We ran r2SCAN+rVV10 on the band of the rock of CH3 bonded to Si (mixed with the antisymmetric Si-C stretch of CH3 bonded to Si; the lower in wavenumber of 2 such; one mode per cell) at the reacting site after the step O-H* + SiMe3(OEt) → O-SiMe2(OEt)* + CH4 on amorphous SiO2 slab bearing 4.1 OH per square nanometer of surface (1.5 nm² cell) (remark: such values missed their lab check in r2SCAN+rVV10; one small patch, and a learned potential made the glass; the product may have lower forms) and found that its ω_harm is 685 cm⁻¹ and its ν̃_harm with H replaced by ²H is 546 cm⁻¹.